a mean-field microkinetic model on rev-vdW-DF2 (worse than guessing on published processes) predicts that Mo(acac)3/O₂ thermal ALD of Mo on the Mo(110) substrate with an extra CH₃OH step ending each cycle (doses: 10 Pa for 2 s then 100 Pa for 10 s then 100 Pa for 10 s, with 5 s purges, acac: acetylacetonate) (remark: this model missed its lab check; the precursor already loosens a ligand as it lands; the model has no sink for the precursor's carbon, so any that stays limits growth; saturation is unsure, as dense layers rebuild the surface; no growth of Mo; that may be false, as this functional puts deposition too far uphill) has a net areal density of Mo atoms added per cycle at 300 °C of 0.085 atoms/nm² and a net areal density of Mo atoms added per cycle at 400 °C of 0.14 atoms/nm².